Simulation summary

crystal, space group, case, functional, result
(10-11) AlHf2N MAX phase surface, "P63/mmc, hexagonal", -, r2SCAN, work function 3.97 eV
Bi3SZr5, "P63/mcm, hexagonal", -, r2SCAN, net moment 0.00 μB/atom
PbPtSe3, "Cmcm, orthorhombic", -, r2SCAN+rVV10, volume 23.1 Å³/atom
Cu2GeO3, "Pnma, orthorhombic", temperature: 300, "Boltzmann equation in PET-MAD, on a structure that the potential relaxed and DFT didn't", share of the lattice thermal conductivity that is tunnelling between modes at 300 K by the Boltzmann equation in a learned potential 12.99 %; share of the heat-carrying phonons' scattering that is by four-phonon collisions at 300 K by the Boltzmann equation in a learned potential 14.6 %; free path beyond which half of the heat is carried at 300 K by the Boltzmann equation in a learned potential 3.5 nm; lattice thermal conductivity along a at 300 K by the Boltzmann equation in a learned potential 4.19 W/(m K); lattice thermal conductivity along b at 300 K by the Boltzmann equation in a learned potential 3.22 W/(m K); lattice thermal conductivity along c at 300 K by the Boltzmann equation in a learned potential 1.56 W/(m K)
AlGaZn, "P3m1, trigonal", -, r2SCAN, net moment 0.00 μB/atom
ScSiTe3, "R-3, rhombohedral", temperature: 300, "Boltzmann equation in PET-OMat, on a structure that the potential relaxed and DFT didn't", "mean lattice thermal conductivity at 300 K by the Boltzmann equation in a learned potential 3.88 W/(m K); mean lattice thermal conductivity with one isotope of each element at 300 K by the Boltzmann equation in a learned potential 3.96 W/(m K); mean width of the phonons, as a share of their frequency, at 300 K by the Boltzmann equation in a learned potential 1.35 %; share of the lattice thermal conductivity that is tunnelling between modes at 300 K by the Boltzmann equation in a learned potential 2.02 %; share of the heat-carrying phonons' scattering that is by four-phonon collisions at 300 K by the Boltzmann equation in a learned potential 6.7 %; free path beyond which half of the heat is carried at 300 K by the Boltzmann equation in a learned potential 68.4 nm"
LiO6VWY, "R3, rhombohedral", -, r2SCAN+U, volume 11.4 Å³/atom
Mn2TiO6, P42/mnm, -, "r2SCAN+U, with HSE06's ε∞", "highest vibration at Γ, with the longitudinal shift 816 cm⁻¹; static birefringence 0.12"
Co3Ge2Mg, "P6/mmm, hexagonal", -, r2SCAN, volume 13.8 Å³/atom
Nb2Ni4O9, "P3c1, trigonal", -, r2SCAN+U, bulk modulus 189 GPa
silicon sesquitelluride, "Cm, monoclinic", temperature: 300, r2SCAN+rVV10, lattice thermal conductivity in its best direction at 300 K by the Boltzmann equation in r2SCAN 0.90 W/(m K); mean lattice thermal conductivity with one isotope of each element at 300 K by the Boltzmann equation in r2SCAN 0.68 W/(m K); share of the heat-carrying phonons' scattering that is by four-phonon collisions at 300 K by the Boltzmann equation in r2SCAN 28.0 %; free path beyond which half of the heat is carried at 300 K by the Boltzmann equation in r2SCAN 10.0 nm; lattice thermal conductivity along a at 300 K by the Boltzmann equation in r2SCAN 0.90 W/(m K); lattice thermal conductivity along b at 300 K by the Boltzmann equation in r2SCAN 0.80 W/(m K)
V5MoGe2, P-4m2, spin-orbit: if heavy, r2SCAN, "logarithmic mean energy of the phonons that couple in r2SCAN, with any correction for spin-orbit coupling 23.5 meV; London penetration depth without defects in r2SCAN, with any correction for spin-orbit coupling 97 nm; coherence length without defects in r2SCAN, with any correction for spin-orbit coupling 6 nm; spread of the superconducting gap over the Fermi surface in r2SCAN, with any correction for spin-orbit coupling 39 %; product of λ and the phonons' mean square energy in r2SCAN, with any correction for spin-orbit coupling 694 meV²"
alpha-manganese monoselenide, -, -, "r2SCAN, Reuss's bound at 300 K", Reuss bulk modulus at 300 K by r2SCAN 68.7 GPa
B3N3Sb, "P-3, trigonal", -, HSE06, computed least direct gap 1.43 eV
HfO4Sn, "Cmmm, orthorhombic", temperature: 300, r2SCAN, lattice thermal conductivity along c at 300 K by the Boltzmann equation in r2SCAN 46.20 W/(m K)
(10-11) As2TaW surface, "P-6m2, hexagonal", -, r2SCAN, surface energy 1.70 J/m2